Calculations on the Ta-Co-Ni-Al compound TaCoNiAl (P4mm) with PBEsol yield a density of electronic states g(E) within roughly 0.2 eV on either side of the Fermi level of 0.645 states/eV per atom, an avg. Fermi velocity vF of 3.666 10⁵ m/s, a G_VRH of 96.47 GPa, a polycrystalline Young's modulus (Hill) of 250.8 GPa, a c11 of 308.3 GPa and a c12 of 154.3 GPa.

Experimentally, Rb (Im-3m) has a plasma energy of 3.65 eV (from optical plasma edge, core polarisation neglected). Calculations on Rb (Im-3m) with PBEsol yield a density of electronic states g(E) within roughly 0.2 eV on either side of the Fermi level of 0.887 states/eV per atom, an avg. Fermi velocity vF of 7.350 10⁵ m/s, an intraband plasma frequency ωp (isotropic average) of 3.801 eV and a direction-averaged ρλ of 24.87 10⁻¹⁶ Ω m².

Calculations on ordered Ta₀.₅Nb₀.₅W (P4/mmm) with r2SCAN yield a density of electronic states g(E) within roughly 0.2 eV on either side of the Fermi level of 0.684 states/eV per atom, an avg. Fermi velocity vF of 6.718 10⁵ m/s, a G_VRH of 71.26 GPa, a polycrystalline Young's modulus (Hill) of 195.3 GPa, a c11 of 339.8 GPa and a c12 of 223.9 GPa.

With r2SCAN, we obtain for the Hf-Au compound Hf₂Au (I4/mmm) (under biaxial strain of +2.4% in the (001) plane) a density of electronic states g(E) within roughly 0.2 eV on either side of the Fermi level of 0.398 states/eV per atom, an avg. Fermi velocity vF of 4.461 10⁵ m/s, an intraband plasma frequency ωp (isotropic average) of 3.573 eV, a ħω_p,ab of 3.854 eV, a c-axis Drude plasma frequency of 2.930 eV and a direction-averaged ρλ of 22.96 10⁻¹⁶ Ω m².

Calculations on the lanthanum gold germanide LaAuGe (P6₃mc) (external pressure of 1 GPa) with PBEsol (remark: doubtful) yield a density of electronic states g(E) within roughly 0.2 eV on either side of the Fermi level of 0.168 states/eV per atom.

With optB88-vdW, we obtain for Cu3Au-type Pt₃Sn (external pressure of 9 GPa) a density of electronic states g(E) within roughly 0.2 eV on either side of the Fermi level of 0.316 states/eV per atom and an avg. Fermi velocity vF of 3.053 10⁵ m/s.

Calculations on C1 Hf2 N1 (R3̄m) with PBEsol yield a density of electronic states g(E) within roughly 0.2 eV on either side of the Fermi level of 0.226 states/eV per atom, an avg. Fermi velocity vF of 9.048 10⁵ m/s, an intraband plasma frequency ωp (isotropic average) of 6.872 eV, a ħω_p,ab of 6.937 eV, a c-axis Drude plasma frequency of 6.741 eV and a direction-averaged ρλ of 10.22 10⁻¹⁶ Ω m².

Calculations on the calcium palladium phosphide CaPd₂P₂ (I4/mmm) with PBE yield a density of electronic states g(E) within roughly 0.2 eV on either side of the Fermi level of 0.376 states/eV per atom.

Calculations on Bi2 Ga2 In1 P1 (I4̄m2) with WC yield a density of electronic states g(E) within roughly 0.2 eV on either side of the Fermi level of 0.146 states/eV per atom.

With PBE, we obtain for L12 ScAl₃ (Pm3̄m) a density of electronic states g(E) within roughly 0.2 eV on either side of the Fermi level of 0.327 states/eV per atom and an avg. Fermi velocity vF of 7.188 10⁵ m/s.

In the lab, Cu (Fm-3m) shows a plasma energy of 8.76 eV (Drude fit to optical data). With PBE, we obtain for fcc Cu a density of electronic states g(E) within roughly 0.2 eV on either side of the Fermi level of 0.294 states/eV per atom, an avg. Fermi velocity vF of 11.24 10⁵ m/s, an intraband plasma frequency ωp (isotropic average) of 9.098 eV and a direction-averaged ρλ of 6.738 10⁻¹⁶ Ω m².

With PBEsol, we obtain for the hafnium zirconium titanium nitride HfZrTi₂N₄ (P4/mmm) a density of electronic states g(E) within roughly 0.2 eV on either side of the Fermi level of 0.396 states/eV per atom, a G_VRH of 181.1 GPa, a polycrystalline Young's modulus (Hill) of 447.1 GPa, a c11 of 515.3 GPa, a c12 of 211.3 GPa and a c13 of 111.8 GPa.

Calculations on W2IrCu (Pmm2) with PBE yield a density of electronic states g(E) within roughly 0.2 eV on either side of the Fermi level of 0.638 states/eV per atom and an avg. Fermi velocity vF of 4.026 10⁵ m/s.

Calculations on the Ta-Rh-Co-Al compound TaRhCoAl (P4mm) with WC yield a density of electronic states g(E) within roughly 0.2 eV on either side of the Fermi level of 0.634 states/eV per atom and an avg. Fermi velocity vF of 4.264 10⁵ m/s.

Calculations on the zirconium tungsten titanium germanide ZrWTi₂Ge₄ (I4̄m2) with PBEsol yield a density of electronic states g(E) within roughly 0.2 eV on either side of the Fermi level of 0.566 states/eV per atom, a G_VRH of 37.76 GPa, a polycrystalline Young's modulus (Hill) of 103.7 GPa, a c11 of 318.5 GPa, a c12 of 47.62 GPa and a c13 of 39.89 GPa.

With PBE, we obtain for the Ti-Cu-Al compound TiCu₂Al (P4mm) a density of electronic states g(E) within roughly 0.2 eV on either side of the Fermi level of 0.611 states/eV per atom and an avg. Fermi velocity vF of 3.642 10⁵ m/s.